Calculated properties

HSE06 hybrid DFT run on Si, Au(Si)-F(i) associate, charge +1, spin 1/2, about Cs symmetry, nucleus: Si with 4 Si at 2.35 to 2.36 Å, 3.69 Å from the atom with the most spin, mean of 2 alike (remark: the isotropic part lacks core polarization) finished: principal ²⁹Si hyperfine value (smallest in size) = -12.5 MHz, principal ²⁹Si hyperfine value (middle in size) = -13.1 MHz, principal ²⁹Si hyperfine value (largest in size) = -21.4 MHz
HSE06 hybrid DFT run on 4H-SiC [#186], C(Si)-V(Si) associate, 4H polytype, charge -2, spin 1, on the hexagonal site of Si and the quasi-cubic site of Si, about C1 symmetry, nucleus: Si with 4 C at 1.82 to 1.91 Å, 3.78 Å from the atom with the most spin (remark: the isotropic part lacks core polarization) finished: principal ²⁹Si hyperfine value (smallest in size) = 14.2 MHz, principal ²⁹Si hyperfine value (middle in size) = 14.9 MHz, principal ²⁹Si hyperfine value (largest in size) = 15.6 MHz